α-quartz silica in P3₂21, No. 154, hafnium-sulfur pair (Hf_Si–S_O), charge -1, spin 1/2, about C1 symmetry, nucleus: S with 1 Si at 2.06 Å and 1 Hf at 2.42 Å, part of the defect, 2.42 Å from the atom with the most spin; HSE06 (remark: this charge is never the stable one; the isotropic part lacks core polarization); principal ³³S hyperfine value (smallest in size) -1.72 MHz; principal ³³S hyperfine value (middle in size) -2.13 MHz; principal ³³S hyperfine value (largest in size) 37.4 MHz